Calculated properties

180° wall with an (100) wall plane in the polar o-phase (Pca2_1) of HfO2, with the tetragonal pattern reversed and the polar layers in register by r²SCAN (remark: not checked against measurements) -> domain wall energy 290.7 mJ/m², wall-migration energy barrier for a single step of the entire wall, with O moving across the cation plane 28.5 mJ/m², polarisation change across the domain wall, with oxygen crossing the cation plane 138.7 μC cm⁻²